Computed values

## ordered TaAs0.75P0.25 (C2)
DFT (LDA) results
remark: doubtful: it includes the strain energy of another functional's geometry
energy relative to the composition-weighted average of TaAs and TaP in their I41md forms: 10.29 meV atom⁻¹

## aluminum tantalate (P2/c), Zr_Ta defect, substituted fraction x = 1/4
DFT (PBEsol) results
lattice parameter a: 4.565 angstrom
unit-cell edge length b: 5.454 angstrom
cell parameter along the c axis: 4.925 angstrom
mean dopant–neighbour distance over the 6 closest atoms: 2.101 angstrom
relative variation of the volume per atom: 1.456 %

## ordered Si0.5Sn0.5 (R-3m), v_Si⁰ defect (next to 4 Sn), in the silicon-rich limit, using a cell of 32 atoms
AM05 results
remark: doubtful: it includes the strain energy of another functional's geometry
formation energy E_f: 1.26 eV

## MgCdZn2Te4 (Pmm2)
r2SCANh results
calculated energy band gap: 2.25 eV

## ordered Sn0.375Si0.625 (I-42m)
PET-OMAD-S (machine-learned potential) results
E_form: 0.28 eV/atom

## ordered Li3Sb0.5As0.5 (R-3m), v_Sb⁰ defect, supercell size: 32 atoms
DFT (LDA) results
remark: doubtful: the moment doesn't fit the electron count, so bands are partly filled on this k-mesh
calculated largest energy gap near the Fermi level: 0.447 eV
calculated highest occupied to lowest unoccupied eigenvalue gap: 0.000 eV

## manganese iron germanide MnFeGe4 (I422), (1 0 0) facet, 11.7 Å thick
DFT (PBEsol) results
near-Fermi-level density of states (DOS, window half-width ≈ 0.2 eV): 0.656 states/eV per atom
spin polarization P close to the Fermi level: -23.36 %
largest local magnetic moment (spin contribution): 2.814 Bohr magnetons

## t-zirconia (1 0 0) surface, 9.0 Å thick
HSE06@PBE results
calculated energy band gap: 4.85 eV
observed: bulk ZrO2 (tetragonal, P42/nmc): band gap = 5.8 eV

## zinc-blende BP (F-43m), (110) surface, 4.8 Å film
LAK results
remark: doubtful: it includes the strain energy of another functional's geometry
surface energy γ: 2.15 J/m2

## half-Heusler HfNiPb
SevenNet-0 (machine-learned potential) results
average volume per atom: 19.9 Å^3/atom

## Sc2In2AlGaN6 (Cm)
DFT (PBEsol) results
average bond length from Al to its 5 closest atoms: 2.119 angstrom
average bond length from Ga to its 5 closest atoms: 2.116 angstrom

## Al6P5N (P31m), C substituting for P (site 1 of 2), 1 in 15
DFT (PBEsol) results
substitution energy E_sub: 2.06 eV

## ScGaSi2O7 (C2)
DFT (PBEsol) results
average volume per atom: 10.9 Å^3/atom

## hexagonal nickel(II) telluride (10-10) surface, 3.4 Å thick
CHGNet 0.3.0 (machine-learned potential) results
surface energy γ: 0.51 J/m2

## geikielite (MgTiO3) (R-3), (0001) surface, 18.7 Å film
vdW-DF-cx results
electron affinity (EA): 2.38 eV

## zirconium nickel silicide ZrNiSi2 (Pmn21), (1 0 0) facet, 5.8 Å thick
DFT (PBEsol) results
mean nearest-neighbour distance: 2.427 angstrom
slab thickness between the outermost nuclei: 4.120 angstrom
smallest interatomic separation: 2.279 angstrom